Calculated properties

- (001) Y2Te3 surface [Fddd], film thickness 12.9 Å: HSE06 theoretical band gap 1.76 eV
- NbAsSe5 [P21/m], sheet, 1 layer: r²SCAN+D3(BJ) cleavage energy 0.46 J/m²